DFT results

formula & system & theory & remark & computed minimum direct band gap [eV] \\
\hline
HfS$_{2}$ & isolated sheet, parallel-stacked bilayer, S on top of S & GLLB-SC & - & 3.021 \\
PbSe & isolated sheet & rVV10 & - & 1.886 \\
MoTe$_{2}$ & isolated sheet & LDA (VWN) & - & 1.128 \\
GeSb$_{2}$Te$_{4}$ & isolated sheet, two monolayers stacked with a 180° twist, tellurium above deeper-lying tellurium & HSE06 hybrid DFT & doubtful: the gap is so narrow that the bands may be crossed or inverted & 0.101 \\
WSeTe & isolated sheet & r2SCAN meta-GGA & - & 1.530 \\
PbBr$_{2}$ & isolated sheet, 2L, θ = 0°, Br aligned over a deeper Br atom & r²SCAN+rVV10 & - & 3.161 \\
Bi$_{2}$Se$_{2}$Te & isolated sheet, bilayer, one layer rotated by 180°, Se directly above Bi & PBE0@PBE & - & 1.795 \\
Bi2S3 & sheet & HSE06@PBE & - & 2.017 \\
CdCl$_{2}$ & isolated sheet, 2L, θ = 0°, Cl aligned over a deeper Cl atom & PBE+D3(BJ) & - & 3.762 \\
InScSTe$_{2}$ & isolated sheet & HSEsol & - & 1.704 \\
Sb$_{2}$Se$_{2}$Te & isolated sheet, bilayer, one layer rotated by 180°, Se directly above Sb & PBE+D3(BJ) & - & 0.470 \\
InSe & isolated sheet, parallel-stacked bilayer, Se on top of Se & HSE06 hybrid DFT & - & 2.008 \\